[MACE-MPA-0+D3(BJ) (machine-learned potential)] HfZr3Se8 (P-3m1), sheet, 2 layers: cleavage energy = 0.44 J/m^2
[PBE+D3] monoclinic InSe, 2D form, 2-layer-thick film: cleavage energy = 0.45 J/m^2
[PBE+D3(BJ)] Sb2SSeTe (No. 160), 2D form, 3-layer-thick film: cleavage energy = 0.43 J/m^2
[r2SCAN+D3(BJ)] NbWS2Se2 (No. 8), 2D form, 3-layer-thick film: cleavage energy = 0.56 J/m^2
[r2SCAN+D3(BJ)] ordered W0.5Mo0.5Te2 (No. 31), 2D form, 1L: cleavage energy = 0.41 J/m^2
[rev-vdW-DF2] 3R-NbS2, 2D form, 3-layer-thick film: cleavage energy = 0.41 J/m^2
[PBE+D3(BJ)] ZrPI (No. 156), 2D form, 2-layer-thick film: cleavage energy = 0.57 J/m^2
[PBE+D3(BJ)] PtSSe (P-3m1), sheet, 1 layer: cleavage energy = 0.59 J/m^2